Within r2SCAN+rVV10, amorphous B-Si-Y-O-N (cation ratio B:Si:Y = 37:32:31, N/(N+O) = 0.5) (remark: a learned potential made the glass) is found to have a mass density of 3.532 g/cm^3, a Young's modulus of elasticity of 110 GPa, a ⟨CN_cation⟩ of 4.37, an average bond length of 1.945 Å and a formation energy relative to the pure elements of -2.16 eV atom⁻¹. amorphous Si0.58K0.3Ge0.06P0.06Ox was studied in r2SCAN+rVV10 (remark: a learned potential made the glass), where its mass density equals 2.399 g/cm^3, its Young's modulus of elasticity equals 38.1 GPa, its ⟨CN_cation⟩ equals 4.79, its average bond length equals 2.140 Å and its formation energy relative to the pure elements equals -2.71 eV atom⁻¹. amorphous Si-B-Al-O-N (cation ratio Si:B:Al = 67:19:14, N/(N+O) = 0.6) was studied in r2SCAN+rVV10 (remark: a learned potential made the glass), where its mass density equals 2.667 g/cm^3, its Young's modulus of elasticity equals 159 GPa, its ⟨CN_cation⟩ equals 3.84, its average bond length equals 1.687 Å and its formation energy relative to the pure elements equals -1.71 eV atom⁻¹. amorphous germanium-selenium (50 at.% Ge and 50 at.% Se) was studied in r2SCAN+rVV10 (remark: a learned potential made the glass), where its mass density equals 4.778 g/cm^3, its Young's modulus of elasticity equals 30.4 GPa, its average CN equals 3.01, its average bond length equals 2.483 Å and its formation energy relative to the pure elements equals -0.117 eV atom⁻¹. Within DFT-r2SCAN, amorphous Co–Fe–Ta–B (33 at.% Co, 33 at.% Fe, 6 at.% Ta and 28 at.% B) (remark: a learned potential made the glass) is found to have a mass density of 8.595 g/cm^3, an average CN of 11.9, an average bond length of 2.419 Å and a formation energy relative to the pure elements of -0.0531 eV atom⁻¹. amorphous La0.59Hf0.31Zr0.05Te0.05Ox was studied in r2SCAN+rVV10 (remark: a learned potential made the glass), where its mass density equals 7.029 g/cm^3, its Young's modulus of elasticity equals 91.3 GPa, its ⟨CN_cation⟩ equals 6.43, its average bond length equals 2.344 Å and its formation energy relative to the pure elements equals -3.60 eV atom⁻¹. amorphous Co68P21Ni11 was studied in DFT-r2SCAN (remark: a learned potential made the glass), where its mass density equals 8.088 g/cm^3, its average CN equals 11.9, its average bond length equals 2.474 Å and its formation energy relative to the pure elements equals -0.128 eV atom⁻¹. amorphous Co–Mo–B (83 at.% Co, 6 at.% Mo and 11 at.% B) was studied in DFT-r2SCAN (remark: a learned potential made the glass), where its mass density equals 8.736 g/cm^3, its average CN equals 12.4, its average bond length equals 2.476 Å and its formation energy relative to the pure elements equals 0.102 eV atom⁻¹. amorphous Co–B (68 at.% Co and 32 at.% B) was studied in DFT-r2SCAN (remark: a learned potential made the glass), where its mass density equals 8.026 g/cm^3, its average CN equals 11.9, its average bond length equals 2.334 Å and its formation energy relative to the pure elements equals -0.0226 eV atom⁻¹. Within r2SCAN+rVV10, amorphous Zr0.5Bi0.25Pb0.15Ti0.1Ox (remark: a learned potential made the glass) is found to have a mass density of 6.675 g/cm^3, a Young's modulus of elasticity of 80.1 GPa, a ⟨CN_cation⟩ of 5.75, an average bond length of 2.190 Å and a formation energy relative to the pure elements of -2.80 eV atom⁻¹. amorphous Ge–S (27 at.% Ge and 73 at.% S) was studied in a learned potential, where its mass density equals 2.264 g/cm^3, its number density (ρN) equals 31.69 atoms/nm³ and its mean coordination number (MCN) equals 2.547. Within r2SCAN+rVV10, amorphous Si-Al-O-N (cation ratio Si:Al = 60:40, N/(N+O) = 0.32) (remark: a learned potential made the glass) is found to have a mass density of 2.831 g/cm^3, a Young's modulus of elasticity of 142 GPa, a ⟨CN_cation⟩ of 4.13, an average bond length of 1.738 Å and a formation energy relative to the pure elements of -2.37 eV atom⁻¹. Within r2SCAN+rVV10, amorphous Si-B-Mg-O-N (cation ratio Si:B:Mg = 68:22:10, N/(N+O) = 0.67) (remark: a learned potential made the glass) is found to have a mass density of 2.731 g/cm^3, a Young's modulus of elasticity of 172 GPa, a ⟨CN_cation⟩ of 3.84, an average bond length of 1.717 Å and a formation energy relative to the pure elements of -1.57 eV atom⁻¹. Within r2SCAN+rVV10, amorphous B62Si22Ge16 oxide (remark: a learned potential made the glass) is found to have a mass density of 2.254 g/cm^3, a Young's modulus of elasticity of 31.7 GPa, a ⟨CN_cation⟩ of 3.38, an average bond length of 1.505 Å and a formation energy relative to the pure elements of -2.48 eV atom⁻¹. amorphous W53B37N10 was studied in DFT-r2SCAN (remark: a learned potential made the glass), where its mass density equals 14.67 g/cm^3, its average CN equals 10.1, its average bond length equals 2.506 Å and its formation energy relative to the pure elements equals 0.0323 eV atom⁻¹. Within r2SCAN+rVV10, amorphous Si58B30Ba6Ge6 oxide (remark: a learned potential made the glass) is found to have a mass density of 2.507 g/cm^3, a Young's modulus of elasticity of 48.0 GPa, a ⟨CN_cation⟩ of 3.93, an average bond length of 1.718 Å and a formation energy relative to the pure elements of -2.79 eV atom⁻¹.